We ran DFT (r2SCAN) on a 2D slab of P2WO8 and found that its ionization energy is 10.07 eV.
When a 2D slab of RhNbSe2Te2 [Pm, No. 6] (1 monolayer) is calculated with r2SCAN+rVV10 (remark: doubtful), the ionization energy is 5.23 eV.
When the KHO(010) surface [P2_1/c, No. 14] (thickness t = 9.8 Å) is calculated with HSEsol, the ionization energy is 5.10 eV.
When the (010) surface of Cd2Hg3STe4 [Cm] (4.5 Å film) is calculated with optPBE-vdW, the ionization energy is 5.42 eV.
When the (100) surface of In3Al2As4Sb [Imm2] (8.5 Å film) is calculated with DFT (r2SCAN), the ionization energy is 5.13 eV.
When neutral antisite lead on the germanium sublattice (PbGe) in a sheet of PbGe2Br6 (27-atom simulation cell) is calculated with HISS, the ionization energy is 7.46 eV.
We ran hybrid DFT (HSE06) on the Al3AsSb2(10-10) surface [P6_3mc, No. 186] (thickness t = 7.3 Å) and found that its ionization energy is 5.26 eV.
We ran DFT-PBEsol on the post-perovskite MgGeO3(110) surface [Cmcm, No. 63] (thickness t = 10.8 Å) and found that its ionization energy is 6.45 eV.
We ran hybrid DFT (HSE06) on the ordered In0.5GaAl0.5O3(11-20) surface [R-3, No. 148] (thickness t = 10.3 Å) and found that its ionization energy is 8.36 eV.
When the La2NBi(100) surface [P4/nmm, No. 129] (thickness t = 9.5 Å) is calculated with DFT-PBEsol, the ionization energy is 2.96 eV.
We ran hybrid DFT (HSE06) on the PrAlH6(11-20) surface [R-3m, No. 166] (thickness t = 15.7 Å) and found that its ionization energy is 6.15 eV.
We ran HISS on the (10-10) surface of GaBiTe2 [R-3m] (5.1 Å film) and found that its ionization energy is 4.69 eV.
When the (010) surface of Sc2Te3 [Immm] (17.3 Å film) is calculated with hybrid DFT (HSE06), the ionization energy is 5.30 eV.
We ran MS0 on the KTlAu2Te2(11-20) surface [P-3m1, No. 164] (thickness t = 11.6 Å) and found that its ionization energy is 4.48 eV.
We ran MS1 on the YAgS2(001) surface [P-42_1m, No. 113] (thickness t = 4.1 Å) and found that its ionization energy is 6.05 eV.
When the ordered GaP0.2As0.6Sb0.2(010) surface [Imm2, No. 44] (thickness t = 8.1 Å) is calculated with DFT-PBEsol, the ionization energy is 4.70 eV.
When the (10-10) surface of CoSnF6 [R-3] (4.5 Å film) is calculated with hybrid DFT (HSE06), the ionization energy is 7.77 eV.
When the (100) surface of RbClF [I4/mmm] (7.9 Å film) is calculated with hybrid DFT (HSE06), the ionization energy is 6.13 eV.
When the (010) surface of CsTlCu2Cl4 [I222] (4.0 Å film) is calculated with HISS, the ionization energy is 7.20 eV.
When the CaHfS3(100) surface [Pnma, No. 62] (thickness t = 10.4 Å) is calculated with DFT (r2SCAN), the ionization energy is 6.33 eV.
We ran DFT-PBEsol on the ordered In0.4Al0.6P0.8Sb0.2(010) surface [Cm, No. 8] (thickness t = 8.2 Å) and found that its ionization energy is 5.40 eV.
When the (110) surface of Cd2OSe [I-42d] (3.9 Å film) is calculated with DFT (r2SCAN), the ionization energy is 6.10 eV.
When the ordered Ga0.25Al0.75P0.75As0.25(11-20) surface [P3m1, No. 156] (thickness t = 9.7 Å) is calculated with r2SCAN+D4, the ionization energy is 5.83 eV.
We ran hybrid DFT (HSE06) on a 2D slab of PbSnS2 [P2_1/c, No. 14] (1 monolayer) and found that its ionization energy is 4.86 eV.